Crystal	Space group	Method	Transverse sound velocity v_t of the polycrystalline aggregate [km/s]	Θ_D (elastic) [K]
Cs2Rb2K3NaS4	Fmm2, no. 42	MACE-MPA-0+D3(BJ) (machine-learned potential)	1.687	175.8
Cd6TeS4Se	Cm, no. 8	SevenNet-0 (machine-learned potential)	1.603	176.7
Ti3Ru3IrRh2Al3	Imm2, no. 44	PET-OMat-S (machine-learned potential)	3.522	482.7
aluminum gallium vanadium oxide AlGaV2O8	Cm, no. 8	DFT (PBEsol)	4.163	623.8
cesium silver titanium sulfide Cs2Ag2TiS4	C222, no. 21	HSE12s+SOC	1.541	167.0
Ag2InAlSeS3	P1, no. 1	DFT (PBEsol)	1.916	226.2
Cu6SnWSe4S4	Imm2, no. 44	DFT (PBEsol)	2.016	245.8
tantalum vanadium oxide Ta3VO10	P1, no. 1	PET-OMat-S+D3(BJ) (machine-learned potential)	3.052	445.2
BaAlSiN3	P21	HSEsol	4.689	667.3
potassium sodium zinc hydride KNa2ZnH5	Immm, no. 71	DFT (PBEsol)	2.997	423.1
Be2CdS2Se	Cmc21	DFT (PBEsol)	3.002	381.7
lithium thallium indium iodide Li2TlInI4	P2/m, no. 10	DFT (PBEsol)	1.292	134.7
PdPt3Ni4Ge2Si2	I4mm, no. 107	MACE-MPA-0 (machine-learned potential)	1.747	248.2
Mg5Se2STe2	Cm, no. 8	PET-MAD-S 1.6 (machine-learned potential)	2.221	243.6
HfTi3Ir4 intermetallic	Imm2, no. 44	PET-OMat-S (machine-learned potential)	2.046	274.0
MgSc2SeSTe2	P1	DFT (PBEsol)	1.365	145.4
SnGeSi2O8	C2/m, no. 12	DFT (PBEsol)	5.088	801.9
Mg2In2BrCl5	I4/mmm	GAM	2.167	239.9
In4GaAl3P8	I-4m2	DFT (PBEsol)	3.136	367.5
Al2AuCu9 intermetallic	P-3m1, no. 164	MACE-MPA-0 (machine-learned potential)	2.191	312.8
lead hafnium titanium oxide Pb2HfTiO6	Imm2, no. 44	hybrid DFT (HSE06)	2.504	344.6
Cu2Al2S3Te	C2, no. 5	DFT (PBEsol)	2.777	341.4
indium gallium phosphide InGa4P5	Imm2, no. 44	PET-MAD-S 1.6+D3(BJ) (machine-learned potential)	3.240	388.9
lanthanum yttrium phosphide La3YP4	Pm-3m, no. 221	DFT (PBEsol)	3.091	346.7